Computed values

With DFT-r2SCAN, we obtain for sodium hexafluoroscandate (space group #14) a ΔHf of -3.52 eV atom⁻¹. Calculations on Sn3Hf5S (space group #193) with DFT-r2SCAN yield a ΔHf of -0.76 eV atom⁻¹. With r2SCAN+rVV10, we obtain for MgPbTl2Br6 (space group #14) a ΔHf of -1.19 eV atom⁻¹. With DFT-r2SCAN, we obtain for SnCaSr (space group #62) a ΔHf of -0.81 eV atom⁻¹. Calculations on KFe2Al3Si2O12H2 (space group #1) with r2SCAN+U yield a ΔHf of -2.65 eV atom⁻¹. Calculations on Mn3CoLi4O8 (space group #12) with r2SCAN+U yield a ΔHf of -2.03 eV atom⁻¹. Calculations on C6H8CaN2O8S2 (space group #2) with r2SCAN+rVV10 yield a ΔHf of -0.91 eV atom⁻¹. With DFT-r2SCAN, we obtain for Pt6Pd2NiCa3 (space group #166) a ΔHf of -0.76 eV atom⁻¹. With DFT-r2SCAN, we obtain for Ga2Ag2Sc (space group #166) a ΔHf of -0.24 eV atom⁻¹. With DFT-r2SCAN, we obtain for TiPdZn (space group I4mm) a ΔHf of -0.50 eV atom⁻¹. When Al2O3 (Cr2O3 type, R-3c) is measured, the formation enthalpy is -1674 kJ/mol (298 K). With DFT-r2SCAN, we obtain for aluminum oxide (space group #148) a ΔHf of -3.23 eV atom⁻¹. With r2SCAN+rVV10, we obtain for ZnScInSe3 (space group Cmcm) a ΔHf of -1.15 eV atom⁻¹. With r2SCAN+rVV10, we obtain for Cd2Mg2RbAs3 (space group #166) a ΔHf of -0.58 eV atom⁻¹. Calculations on Ba2RhIrGe2 (space group P-4m2) with r2SCAN+rVV10 yield a ΔHf of -0.72 eV atom⁻¹. Calculations on Ga2Ni4La2Sr (space group #12) with DFT-r2SCAN yield a ΔHf of -0.42 eV atom⁻¹. With DFT-r2SCAN, we obtain for CoDyH6 (space group #166) a ΔHf of -0.41 eV atom⁻¹.